{"formula": "Ca2SnO4", "sg": "Pbam", "xc": "hybrid DFT (HSE06)", "HSE06 lattice thermal conductivity in the a direction at room temperature from the phonon BTE [W/m-K]": 8.00, "κ_lat along the b axis at room temperature from the phonon Boltzmann equation in HSE06 [W/m-K]": 8.22, "HSE06 lattice thermal conductivity κ_lat in the c direction at room temperature from the phonon Boltzmann equation [W/m-K]": 15.93, "phonon MFP at 50% of cumulative κ_L at room temperature from the HSE06 Boltzmann transport equation [nm]": 31.5, "HSE06-BTE average κ_lat at room temperature with no isotope scattering [W/m-K]": 10.87, "relative contribution of four-phonon processes to the scattering of heat-carrying modes at room temperature, from the Boltzmann transport equation with HSE06 [%]": 5.8}
{"formula": "Hg₂SnSiP₄", "sg": "I4̄, No. 82", "xc": "hybrid DFT (HSE06)", "HSE06 lattice thermal conductivity in the a direction at room temperature from the phonon BTE [W/m-K]": 2.73, "κ_lat along the b axis at room temperature from the phonon Boltzmann equation in HSE06 [W/m-K]": 2.73, "HSE06 lattice thermal conductivity κ_lat in the c direction at room temperature from the phonon Boltzmann equation [W/m-K]": 2.52, "phonon MFP at 50% of cumulative κ_L at room temperature from the HSE06 Boltzmann transport equation [nm]": 117.5, "HSE06-BTE average κ_lat at room temperature with no isotope scattering [W/m-K]": 2.69, "relative contribution of four-phonon processes to the scattering of heat-carrying modes at room temperature, from the Boltzmann transport equation with HSE06 [%]": 24.5}
{"formula": "GaAlO₃", "sg": "Pna2₁, No. 33", "xc": "hybrid DFT (HSE06)", "HSE06 lattice thermal conductivity in the a direction at room temperature from the phonon BTE [W/m-K]": 4.52, "κ_lat along the b axis at room temperature from the phonon Boltzmann equation in HSE06 [W/m-K]": 3.72, "HSE06 lattice thermal conductivity κ_lat in the c direction at room temperature from the phonon Boltzmann equation [W/m-K]": 4.06, "phonon MFP at 50% of cumulative κ_L at room temperature from the HSE06 Boltzmann transport equation [nm]": 28.8, "HSE06-BTE average κ_lat at room temperature with no isotope scattering [W/m-K]": 4.14, "relative contribution of four-phonon processes to the scattering of heat-carrying modes at room temperature, from the Boltzmann transport equation with HSE06 [%]": 8.8}
{"formula": "chalcopyrite MgSnAs₂", "xc": "hybrid DFT (HSE06)", "HSE06 lattice thermal conductivity in the a direction at room temperature from the phonon BTE [W/m-K]": 13.66, "κ_lat along the b axis at room temperature from the phonon Boltzmann equation in HSE06 [W/m-K]": 13.66, "HSE06 lattice thermal conductivity κ_lat in the c direction at room temperature from the phonon Boltzmann equation [W/m-K]": 14.54, "phonon MFP at 50% of cumulative κ_L at room temperature from the HSE06 Boltzmann transport equation [nm]": 296.7, "HSE06-BTE average κ_lat at room temperature with no isotope scattering [W/m-K]": 14.23, "relative contribution of four-phonon processes to the scattering of heat-carrying modes at room temperature, from the Boltzmann transport equation with HSE06 [%]": 10.0}
{"formula": "Ho3CuGeS7", "sg": "P63", "xc": "hybrid DFT (HSE06)", "HSE06 lattice thermal conductivity in the a direction at room temperature from the phonon BTE [W/m-K]": 1.71, "κ_lat along the b axis at room temperature from the phonon Boltzmann equation in HSE06 [W/m-K]": 1.71, "HSE06 lattice thermal conductivity κ_lat in the c direction at room temperature from the phonon Boltzmann equation [W/m-K]": 2.01, "phonon MFP at 50% of cumulative κ_L at room temperature from the HSE06 Boltzmann transport equation [nm]": 37.5, "HSE06-BTE average κ_lat at room temperature with no isotope scattering [W/m-K]": 1.83, "relative contribution of four-phonon processes to the scattering of heat-carrying modes at room temperature, from the Boltzmann transport equation with HSE06 [%]": 6.6}
{"formula": "KInTe2", "sg": "I4/mcm", "xc": "hybrid DFT (HSE06)", "HSE06 lattice thermal conductivity in the a direction at room temperature from the phonon BTE [W/m-K]": 0.56, "κ_lat along the b axis at room temperature from the phonon Boltzmann equation in HSE06 [W/m-K]": 0.56, "HSE06 lattice thermal conductivity κ_lat in the c direction at room temperature from the phonon Boltzmann equation [W/m-K]": 2.28, "phonon MFP at 50% of cumulative κ_L at room temperature from the HSE06 Boltzmann transport equation [nm]": 11.9, "HSE06-BTE average κ_lat at room temperature with no isotope scattering [W/m-K]": 1.14, "relative contribution of four-phonon processes to the scattering of heat-carrying modes at room temperature, from the Boltzmann transport equation with HSE06 [%]": 19.1}
{"formula": "TiV₂O₄", "sg": "Fd3̄m, No. 227", "xc": "hybrid DFT (HSE06)", "remark": "without scattering by spins", "HSE06 lattice thermal conductivity in the a direction at room temperature from the phonon BTE [W/m-K]": 28.95, "κ_lat along the b axis at room temperature from the phonon Boltzmann equation in HSE06 [W/m-K]": 28.95, "HSE06 lattice thermal conductivity κ_lat in the c direction at room temperature from the phonon Boltzmann equation [W/m-K]": 28.95, "HSE06-BTE average κ_lat at room temperature with no isotope scattering [W/m-K]": 29.18, "largest principal value of the lattice thermal conductivity tensor at room temperature (HSE06, phonon BTE) [W/m-K]": 28.95}
{"formula": "Y₂(CN₂)₃", "sg": "R3̄c, No. 167", "xc": "hybrid DFT (HSE06)", "HSE06 lattice thermal conductivity in the a direction at room temperature from the phonon BTE [W/m-K]": 2.76, "κ_lat along the b axis at room temperature from the phonon Boltzmann equation in HSE06 [W/m-K]": 2.76, "HSE06 lattice thermal conductivity κ_lat in the c direction at room temperature from the phonon Boltzmann equation [W/m-K]": 4.74, "phonon MFP at 50% of cumulative κ_L at room temperature from the HSE06 Boltzmann transport equation [nm]": 20.7, "HSE06-BTE average κ_lat at room temperature with no isotope scattering [W/m-K]": 3.42, "relative contribution of four-phonon processes to the scattering of heat-carrying modes at room temperature, from the Boltzmann transport equation with HSE06 [%]": 41.7}
{"formula": "Ag₂InGaS₄", "sg": "I4̄2m, No. 121", "xc": "hybrid DFT (HSE06)", "HSE06 lattice thermal conductivity in the a direction at room temperature from the phonon BTE [W/m-K]": 2.11, "κ_lat along the b axis at room temperature from the phonon Boltzmann equation in HSE06 [W/m-K]": 2.11, "HSE06 lattice thermal conductivity κ_lat in the c direction at room temperature from the phonon Boltzmann equation [W/m-K]": 1.68, "phonon MFP at 50% of cumulative κ_L at room temperature from the HSE06 Boltzmann transport equation [nm]": 26.4, "HSE06-BTE average κ_lat at room temperature with no isotope scattering [W/m-K]": 1.97, "relative contribution of four-phonon processes to the scattering of heat-carrying modes at room temperature, from the Boltzmann transport equation with HSE06 [%]": 27.5}
{"formula": "BaCu₂SnS₄", "sg": "P3₁21, No. 152", "xc": "hybrid DFT (HSE06)", "HSE06 lattice thermal conductivity in the a direction at room temperature from the phonon BTE [W/m-K]": 1.57, "κ_lat along the b axis at room temperature from the phonon Boltzmann equation in HSE06 [W/m-K]": 1.57, "HSE06 lattice thermal conductivity κ_lat in the c direction at room temperature from the phonon Boltzmann equation [W/m-K]": 1.49, "phonon MFP at 50% of cumulative κ_L at room temperature from the HSE06 Boltzmann transport equation [nm]": 51.6, "HSE06-BTE average κ_lat at room temperature with no isotope scattering [W/m-K]": 1.55, "relative contribution of four-phonon processes to the scattering of heat-carrying modes at room temperature, from the Boltzmann transport equation with HSE06 [%]": 9.0}
{"formula": "AgBTeS", "sg": "Cc, No. 9", "xc": "hybrid DFT (HSE06)", "HSE06 lattice thermal conductivity in the a direction at room temperature from the phonon BTE [W/m-K]": 1.14, "κ_lat along the b axis at room temperature from the phonon Boltzmann equation in HSE06 [W/m-K]": 0.68, "HSE06 lattice thermal conductivity κ_lat in the c direction at room temperature from the phonon Boltzmann equation [W/m-K]": 1.24, "phonon MFP at 50% of cumulative κ_L at room temperature from the HSE06 Boltzmann transport equation [nm]": 3.5, "HSE06-BTE average κ_lat at room temperature with no isotope scattering [W/m-K]": 0.99, "relative contribution of four-phonon processes to the scattering of heat-carrying modes at room temperature, from the Boltzmann transport equation with HSE06 [%]": 15.8}
{"formula": "LiBO₂", "sg": "I4̄2d, No. 122", "xc": "hybrid DFT (HSE06)", "HSE06 lattice thermal conductivity in the a direction at room temperature from the phonon BTE [W/m-K]": 35.86, "κ_lat along the b axis at room temperature from the phonon Boltzmann equation in HSE06 [W/m-K]": 35.86, "HSE06 lattice thermal conductivity κ_lat in the c direction at room temperature from the phonon Boltzmann equation [W/m-K]": 38.27, "phonon MFP at 50% of cumulative κ_L at room temperature from the HSE06 Boltzmann transport equation [nm]": 73.5, "HSE06-BTE average κ_lat at room temperature with no isotope scattering [W/m-K]": 37.98, "relative contribution of four-phonon processes to the scattering of heat-carrying modes at room temperature, from the Boltzmann transport equation with HSE06 [%]": 4.1}